Simulation summary

* AuSbF2 (C2): r²SCAN+rVV10 average volume per atom 17 Å^3/atom
* WCoBO6 (P2_12_12_1, #19): r²SCAN+U average volume per atom 11 Å^3/atom